Simulation summary

Crystal & Symmetry & Case & Method & Remark & Result \\
\hline
tetragonal Zr4MoC2N2 & I4/mmm & - & r2SCAN meta-GGA & - & density 7.16 g/cm³; cohesive energy 7.15 eV/atom; states at Fermi level 0.172 per eV per atom \\
Lu2MgPtO6 & P21/c & - & r2SCAN meta-GGA & - & shear modulus 79 GPa; Young's modulus 207 GPa \\
monoclinic NbO(PO4) & P21/c & - & r2SCAN meta-GGA & - & density 3.31 g/cm³; energy above competing phases -40 meV/atom; cohesive energy 6.13 eV/atom \\
hexagonal PtMo2N3 & P-6m2 & - & r2SCAN meta-GGA & - & density 10.89 g/cm³; cohesive energy 5.68 eV/atom; states at Fermi level 0.314 per eV per atom \\
GeAs & C2/c & (001) surface & r2SCAN meta-GGA & - & surface energy 0.0 J/m2 \\
Mg2Cd5Zn2S9 & C2 & Al on Zn's site & a hydrogen-like model (on r2SCAN+rVV10's band mass) & a hydrogen-like estimate & defect's donor level, below the conduction-band bottom 0.04 eV; defect's deepest level, from the nearer band edge 0.04 eV \\
rhombohedral Y3O4 & R-3m & - & r2SCAN meta-GGA & - & density 5.69 g/cm³; energy above competing phases 186 meV/atom; cohesive energy 6.89 eV/atom; states at Fermi level 0.25 per eV per atom \\
monoclinic Cu2Ni2Mo3O12 & C2/c & - & r2SCAN+U & the magnetic order is undecided & net moment 0.2 μB/atom \\